According to MACE-MPA-0 (machine-learned potential), BaSrO4 (Cmmm) has an atomic volume of 16.2 Å³/atom.